Calculated properties

| formula | theory | conduction-band effective mass [m_e] | observed |
|---|---|---|---|
| high quartz (silica) | DFT (PBEsol) | 0.53 | SiO2 (amorphous): electron mass = 0.5 m_e (film, tunnelling effective mass, thermally grown thin oxide, Fowler-Nordheim tunnelling) |